Computed values

* SrPdSn4 (Cmcm): PET-OMAD-S (machine-learned potential) wavenumber of the lowest-lying optical phonon at the Brillouin zone centre (negative if imaginary) 36.88 cm⁻¹
* skippenite (Bi<sub>2</sub>Se<sub>2</sub>Te) (R-3m), (11-20) biaxial strain, ε = +1.5%: vdW-DF-cx effective mass of electrons 0.14 mₑ
* C4H12Br4CuN2 (C2/c), at 12 GPa: HSE06+D3 atomic volume 8.8 Å^3/atom
* LuMnRuGe2 (I-4m2): MS-PBEl near-Fermi-level density of states (DOS, window half-width ≈ 0.2 eV) 0.274 states/eV per atom, near-E<sub>F</sub> spin polarization 23.63 %, highest spin magnetic moment among all atomic sites 2.947 Bohr magnetons